Computed values

crystal; symmetry; case; theory; result
monoclinic CrMn2AuN; P2; -; PBEsol; "a 3.888 Å; b 3.857 Å; cell length c 3.908 Å"
tetragonal TiPtO4; I4_1md; -; r2SCAN; "a 6.497 Å; cell length c 6.086 Å; theoretical density 7.936 g cm⁻³; nearest-neighbor distance averaged over all atoms 1.947 Å; mean separation ⟨d⟩ between oxygen and its 3 closest neighbors 1.981 Å"
galena (PbS); Fm-3m; Ru substituting for Pb, 1 in 16; r2SCAN; "a 5.932 Å; average distance from the impurity site to the 6 nearest atoms 2.584 Å; ΔV_atom/V_atom -2.171 %"
rhombohedral Pd4In3Al; R3; -; r2SCAN; "a 7.347 Å; cell length c 8.754 Å"
tetragonal Cu3SiTe4; I-42m; Li_Cu (site 2 of 2), 1-in-12 replacement; r2SCAN; "a 5.888 Å; cell length c 11.93 Å; average distance from the impurity site to the 4 nearest atoms 2.642 Å; ΔV_atom/V_atom 0.904 %"
orthorhombic Zr3IrN; Cmcm; Hf_Zr (15-fold site), 1-in-18 replacement; r2SCAN; "a 3.314 Å; b 11.52 Å; cell length c 8.859 Å; average distance from the impurity site to the 2 nearest atoms 2.266 Å; ΔV_atom/V_atom -0.219 %"
Hf2MoO6; P-1; -; PBEsol; "a 3.292 Å; b 4.044 Å; cell length c 7.863 Å"
cubic ZnO; F-43m; Pb_Zn, x_Pb = 3.7%; HSE06; "a 4.604 Å; average distance from the impurity site to the 4 nearest atoms 2.278 Å; ΔV_atom/V_atom 2.264 %"
monoclinic Ti3VO6; Pm; Hf_Ti (site 2 of 3), 1-in-9 replacement; PBEsol; "a 4.998 Å; b 2.955 Å; cell length c 7.381 Å; average distance from the impurity site to the 6 nearest atoms 2.103 Å; ΔV_atom/V_atom 2.731 %"
orthorhombic perovskite SrZrO3; Pnma; Hf_Sr, 1-in-8 replacement; r2SCAN; "a 5.847 Å; b 8.155 Å; cell length c 5.731 Å; average distance from the impurity site to the 8 nearest atoms 2.398 Å; ΔV_atom/V_atom -1.602 %"
CrSeBr; -; S substituting for Se in a sheet, 1 in 12; HSE06; "a 3.609 Å; b 5.014 Å; thickness d from the bottommost to the topmost atom 5.710 Å; average distance from the impurity site to the 4 nearest atoms 2.441 Å; relative change in area per atom -0.644 %"
tetragonal V3Al; P4/mmm; Ta_V (9-fold site), x_Ta = 4.17%; r2SCAN; "a 3.081 Å; cell length c 5.865 Å; average distance from the impurity site to the 9 nearest atoms 2.703 Å; ΔV_atom/V_atom 1.209 %"
tetragonal NiTeO; P4/nmm; Pd_Ni, 1-in-8 replacement; PBEsol; "a 3.706 Å; cell length c 7.655 Å; ΔV_atom/V_atom -0.048 %"
TiSiO4; F-43m; Al substituting for Si, 1 in 4; r2SCAN; "a 7.971 Å; average distance from the impurity site to the 4 nearest atoms 1.740 Å; ΔV_atom/V_atom 2.845 %"
AgZnIn; P3m1; -; r2SCAN; "a 3.127 Å; cell length c 6.735 Å"
ZnAl; P4/mmm; Cu substituting for Zn, 1 in 16; r2SCAN; "a 2.793 Å; cell length c 3.895 Å; average distance from the impurity site to the 12 nearest atoms 2.744 Å; ΔV_atom/V_atom -0.837 %"
triclinic Sn4Si4C3Ge5; P1; Ga_Si (site 1 of 4), 1-in-8 replacement; r2SCAN; "a 3.769 Å; b 8.662 Å; cell length c 10.17 Å; average distance from the impurity site to the 4 nearest atoms 2.341 Å; ΔV_atom/V_atom 0.525 %"
tetragonal Sr2H2BrI; P4mm; S_Br, 1-in-4 replacement; HSE06; "a 4.243 Å; cell length c 8.088 Å; average distance from the impurity site to the 8 nearest atoms 3.066 Å; ΔV_atom/V_atom -1.661 %"
rhombohedral Ba2BiTaO6; R-3; -; r2SCAN; "a 6.099 Å; cell length c 14.72 Å"
rock-salt PbSe; Fm-3m; Ni_Pb, 1-in-16 replacement; r2SCAN; "a 6.162 Å; average distance from the impurity site to the 6 nearest atoms 3.021 Å; ΔV_atom/V_atom -0.757 %"
tetragonal WMoSi2; P4mm; Mn_Mo, 1-in-8 replacement; r2SCAN; "a 3.160 Å; cell length c 5.525 Å; average distance from the impurity site to the 14 nearest atoms 2.800 Å; ΔV_atom/V_atom -1.151 %"
double perovskite Ba2UZnO6; -; Os_U, 1-in-4 replacement; PBEsol; "a 8.280 Å; average distance from the impurity site to the 6 nearest atoms 1.927 Å; ΔV_atom/V_atom -2.385 %"
CoN2O2I; Pnma; C substituting for N (site 1 of 2), 1 in 16; r²SCAN+D3(BJ); "a 10.34 Å; b 3.861 Å; cell length c 12.52 Å; mean distance between the dopant and the closest atom 1.143 Å; ΔV_atom/V_atom 0.920 %"
monoclinic Cd7ZnSe8; Cm; -; HSE06; "a 29.12 Å; b 4.302 Å; cell length c 7.464 Å"
monoclinic Pb5SnS3Se3; Pm; -; r2SCAN; "a 7.451 Å; b 4.274 Å; cell length c 10.53 Å"
tetragonal Pt2CuIn; I4/mmm; -; r2SCAN; "a 4.064 Å; cell length c 7.467 Å; theoretical density 15.31 g cm⁻³; nearest-neighbor distance averaged over all atoms 2.759 Å; shortest interatomic contact 2.759 Å"
orthorhombic MgCuSnS4; Imma; -; r2SCAN; "a 7.242 Å; b 7.450 Å; cell length c 10.30 Å"
tetragonal Ba2Ga3Al4Ge; P-4m2; -; r2SCAN; "a 4.602 Å; cell length c 10.75 Å; theoretical density 4.846 g cm⁻³; nearest-neighbor distance averaged over all atoms 2.827 Å; mean separation ⟨d⟩ between germanium and its 4 closest neighbors 2.656 Å"
triclinic Mg2Cd2HgS5; P1; Al_Mg (site 2 of 2), 1-in-6 replacement; r2SCAN; "a 4.106 Å; b 5.807 Å; cell length c 10.84 Å; average distance from the impurity site to the 4 nearest atoms 2.286 Å; ΔV_atom/V_atom 0.286 %"
orthorhombic RhGeO4; Cmmm; -; r2SCAN; "a 6.318 Å; b 6.330 Å; cell length c 2.986 Å; theoretical density 6.662 g cm⁻³; nearest-neighbor distance averaged over all atoms 1.906 Å; shortest interatomic contact 1.886 Å"
rhombohedral TaCoNiSi3; R3m; -; r2SCAN; "a 3.858 Å; cell length c 19.38 Å; theoretical density 7.634 g cm⁻³; nearest-neighbor distance averaged over all atoms 2.341 Å; shortest interatomic contact 2.301 Å"
orthorhombic Ga2SiO5; Cmcm; -; r2SCAN; "a 3.555 Å; b 9.661 Å; cell length c 9.324 Å"